First-principles data

formula  space group  system  method  remark  wavenumber of the lowest-lying optical phonon at the Brillouin zone centre (negative if imaginary) [cm-1]
C$_{2}$MoSi  P3m1  -  MACE-MPA-0 (machine-learned potential)  -  -95.96
O$_{4}$SiW  F$\bar{4}$3m  -  MACE-MPA-0 (machine-learned potential)  -  -91.51
F$_{3}$Y  Pm$\bar{3}$m  -  DFT-PBE  doubtful  96.46
PdPtS$_{2}$Te$_{2}$  P2/m  -  PET-OMat-S (machine-learned potential)  -  81.40
HfZrS4  -  sheet, +1.6% uniaxial strain along a shortest lattice vector  MACE-MPA-0 (machine-learned potential)  -  49.44
Al$_{2}$As$_{3}$Ga  P3m1  (0001) plane strained biaxially by +2.4%  GFN1-xTB (tight binding)  -  45.52
Al$_{4}$SSe$_{2}$Te  P3m1  -  PBE+D4  -  22.68
AuCu3-type In$_{3}$Y  Pm$\bar{3}$m  -  CHGNet 0.3.0 (machine-learned potential)  -  19.53